First-principles data

Q: What does PBEsol ΔSCF on r2SCAN geometries give for a Zr atom (bonded to 7 O at 2.00 to 2.48 Å; 3.0 Å into the amorphous ZrO2 from the electrode's outer plane) in a stack of a-ZrO2 between two TiN(001) contacts (remark: atoms' shifts narrowly missed their lab check; one small model of the interface; the stack has a lower, rebuilt form; a final state screened by an electron from the metal, up to 1 eV under the poorly screened one; the oxide's binding energies are probably too high)?
A: The difference of the Zr 3d binding energy from that of gaseous ZrF4 (the solid's counted from the Fermi level, and the gas's from the vacuum level) is -8.69 eV.